Calculated properties

With r2SCAN, we obtain for Ag₂PSe₄ [Cmcm, orthorhombic] an average QTAIM charge of Ag of 0.39 e, an average QTAIM charge of P of 0.52 e and an average QTAIM charge of Se of -0.33 e. With r2SCAN+rVV10, we obtain for Ge₂SiS₄ [P2₁/c, monoclinic] an elastic stiffness constant C11 of 29.6 GPa, an elastic stiffness constant C12 of 9.5 GPa, an elastic stiffness constant C13 of 11.1 GPa, an elastic stiffness constant C22 of 23.7 GPa, an elastic stiffness constant C23 of 12.0 GPa and an elastic stiffness constant C33 of 47.4 GPa. Calculations on Li₃CuO₃ [P4₂/mnm, tetragonal] with r2SCAN yield a ∂E_g/∂p of 11.9 meV/GPa, a calculated band-gap deformation potential dE_g/d ln V of -1.02 eV, a calculated dE_g^dir/d ln V of -0.23 eV and an incompressibility K of 86.2 GPa. With r2SCAN, we obtain for Y₂Cu₃Al [Fmmm, orthorhombic] a formation energy of -0.29 eV/atom. Calculations on NiBrF₂ [R-3m, rhombohedral] with HSE06 yield a maximum absolute local magnetic moment on Ni (atomic-sphere integration) of 1.76 μB, a maximum absolute local magnetic moment on Br (atomic-sphere integration) of 0.16 μB and a maximum absolute local magnetic moment on F (atomic-sphere integration) of 0.10 μB. With r2SCAN, we obtain for Sc₃Pt₄Zn [P4/mmm, tetragonal] a Zn-site V_zz of 1.11 ×10²¹ V/m², an EFG asymmetry parameter η at the Zn site of 0.00, a magnitude of the Zn quadrupole coupling constant of 3.28 MHz and a highest Zn NQR frequency of 0.983 MHz. Calculations on IrAgZn2 [P4/mmm] with r2SCAN yield a volume-normalised absorption cross-section of a small spherical particle in water over 400–700 nm of 20 μm²/μm³ and a volume-normalised absorption cross-section of a small spherical particle in water over 700–1350 nm of 7.2 μm²/μm³. With r2SCAN, we obtain for Cs2Mg3H8 [C2/m] a Cs-site V_zz of -14.3 ×10²¹ V/m², an EFG asymmetry parameter η at the Cs site of 0.45, a magnitude of the Cs quadrupole coupling constant of 1.18 MHz and a highest Cs NQR frequency of 0.248 MHz. With r2SCAN, we obtain for Rb₂CaCeO₄ [P2/m, monoclinic] a number of 4p electrons per rubidium atom in filled states of 5.9, a Rb 4p-band center vs. VBM (occupied states) of -10.21 eV, a number of 5d electrons per cerium atom in filled states of 1.5, a Ce 5d-band center vs. VBM (occupied states) of -1.95 eV, a number of 4f electrons per cerium atom in filled states of 0.9 and a Ce 4f-band center vs. VBM (occupied states) of -0.77 eV. With r2SCAN, we obtain for Cs₃RhF₇ [P4/mbm, tetragonal] an ab-plane effective electron mass of 29 m₀. Calculations on BaC₈ [Fddd, orthorhombic] with r2SCAN yield an average Bader volume of Ba of 34.0 Å3 and an average Bader volume of C of 9.6 Å3. Calculations on Sn₂ClF₃ [P2₁/m, monoclinic] with r2SCAN+rVV10 yield a CBM effective mass of 0.64 m₀. Calculations on Rb8Ni3O8 [C2/m] with r2SCAN+U yield an electron DOS effective mass of 23 m₀, an effective density of states at the conduction band edge at room temperature of 2.9e+21 cm⁻³, a CB1–CB2 separation within the CBM spin channel of 0.01 eV, a hole mass of 21 m₀, a hole density-of-states effective mass of 13 m₀ and a N_V (300 K) of 1.2e+21 cm⁻³. With r2SCAN+rVV10, we obtain for K₂BiNpS₄ [P2/m, monoclinic] a b-axis hole effective mass of 4.4 m₀. Calculations on Lu₂SnAt₂ [R-3m, rhombohedral] with r2SCAN+rVV10 shifted to the HSE06 gap yield a long-wavelength refractive index of 3.45, an ε_inf of 11.9, a refractive index n (λ = 589 nm) of 2.39, a long-wavelength birefringence of 0.738, a Δn at 589 nm of 1.726 and an E_onset (direct absorption, α = 1/μm) of 1.07 eV. With r2SCAN, we obtain for Ca₂Au₁₇ [R-3m, rhombohedral] an average Bader volume of Ca of 14.6 Å3 and an average Bader volume of Au of 20.2 Å3. Calculations on BaCa₂Mg [I4/mmm, tetragonal] with r2SCAN yield a volume-normalised absorption cross-section of a small spherical particle in water over 400–700 nm of 44 μm²/μm³ and a volume-normalised absorption cross-section of a small spherical particle in water over 700–1350 nm of 7.2 μm²/μm³. Calculations on K₂UO₂Br₄ [C2/m, monoclinic] with r2SCAN+SOC yield a valence-band spin-splitting energy of 0.00 meV, a k-linear spin-splitting coefficient of the valence band of 0.00 eV Å, a conduction-band spin splitting of 0.00 meV and a spin-splitting coefficient α for conduction electrons of 0.00 eV Å. Calculations on YSc2SnB [P4/mmm] with r2SCAN yield an Y 4d PDOS at E_F (states/eV/Y atom) of 0.24, a Sc 3d PDOS at E_F (states/eV/Sc atom) of 0.29, a Sn 5s PDOS at E_F (states/eV/Sn atom) of 0.001, a Sn 5p PDOS at E_F (states/eV/Sn atom) of 0.029 and a B 2p PDOS at E_F (states/eV/B atom) of 0.18. With r2SCAN, we obtain for CuCrS₂ [R3m, rhombohedral] a valence-band hole effective mass within the ab plane of 1.5 m₀ and a hole eff. mass (c direction) of 0.91 m₀. With r2SCAN+rVV10, we obtain for RbLiTl₂Se₂ [Pmc2₁, orthorhombic] an average Bader volume of Rb of 28.3 Å3, an average Bader volume of Li of 4.0 Å3, an average Bader volume of Tl of 32.2 Å3 and an average Bader volume of Se of 41.2 Å3. With r2SCAN, we obtain for Y3In [I4/mmm] an average QTAIM charge of Y of 0.73 e and an average QTAIM charge of In of -2.19 e. Calculations on Rb2SiCl6 [Fm-3m] with r2SCAN+rVV10 yield a formation energy of -1.86 eV/atom. With r2SCAN, we obtain for CaScNi₂Al₄ [Amm2, orthorhombic] a (ρλ)_max (worst transport axis) of 19.4 ×10⁻¹⁶ Ω m².